Task: estimate the PBEsol result for Zr2CSn in R-3m.
Answer: heat of formation -0.84 eV/atom

Task: estimate the LDA result for Ag2Rb3I5 in Immm (remark: doubtful: it includes the strain energy of another functional's geometry).
Answer: heat of formation -1.18 eV/atom